Simulation summary

Formula	Symmetry	System	Theory	Remark	Result
Mo6PbRh	No. 200	-	MS-PBEl	-	density of states within about 0.4 eV of the Fermi level 0.824 states/eV per atom
Se2Ta	No. 64	-	TM	-	density of states within about 0.4 eV of the Fermi level 0.670 states/eV per atom
Al4Ca2IrPt3	No. 115	neutral neon interstitial, supercell of 30 atoms	DFT (PBEsol)	-	density of states within about 0.4 eV of the Fermi level 0.407 states/eV per atom
Y4SiSeS2	P2/m	Zr substituting for Y (next to 3 S, 1 Se and 2 Si), 1 in 16	HSE06 hybrid DFT	-	density of states within about 0.4 eV of the Fermi level 0.287 states/eV per atom
NTa	No. 194	-	DFT (PBEsol)	-	density of states within about 0.4 eV of the Fermi level 0.178 states/eV per atom
ZrIrGa5	P4/mmm	Ge substituting for Ga (12-fold site), 1 in 20	HISS	-	density of states within about 0.4 eV of the Fermi level 0.294 states/eV per atom
In3Se4	No. 215	phosphorus substituting for selenium, 1 of 16 replaced	HSE03	-	density of states within about 0.4 eV of the Fermi level 0.256 states/eV per atom
inverse perovskite InNSc3	-	carbon substituting for nitrogen, 1 of 8 replaced	vdW-DF3-opt2	-	density of states within about 0.4 eV of the Fermi level 0.440 states/eV per atom
V8Co	I4/mmm	neutral Co-on-V antisite (next to 1 Co and 13 V), 27-atom cell	r2SCAN meta-GGA	-	density of states within about 0.4 eV of the Fermi level 1.040 states/eV per atom
Mg3Y3IrCuZn	P3	-	BEEF-vdW	-	density of states within about 0.4 eV of the Fermi level 0.786 states/eV per atom
V2TaMoS8	P-6m2	I substituting for S (site 4 of 4), 1 in 24	rVV10	-	density of states within about 0.4 eV of the Fermi level 0.386 states/eV per atom; spin polarisation near the Fermi level -29.13 %; net spin moment of the cell 5.447 μB; largest spin moment on one atom 0.825 μB
Pd4PtRuSc8Zn2	No. 12	-	HSE06 hybrid DFT	-	density of states within about 0.4 eV of the Fermi level 0.450 states/eV per atom; energy of mixing from Sc4RuPd2Zn and Sc4PtPd2Zn in the R-3m structure -4.382 meV/atom
CN6Ta5W2	No. 156	-	r2SCAN meta-GGA	-	density of states within about 0.4 eV of the Fermi level 0.286 states/eV per atom
Cu2Ga7Sr3	No. 12	zinc substituting for copper, 1 of 6 replaced	HSE06 hybrid DFT	-	density of states within about 0.4 eV of the Fermi level 0.314 states/eV per atom
Mg2La	P63/mmc	Pb substituting for Mg (site 1 of 2), 1 in 24	DFT (PBEsol)	-	density of states within about 0.4 eV of the Fermi level 1.068 states/eV per atom
ZrPtPd2	P4/mmm	-	OFR2	doubtful: the average over energy may be far from the value at the Fermi level itself, and can even change the other way	density of states within about 0.4 eV of the Fermi level 0.485 states/eV per atom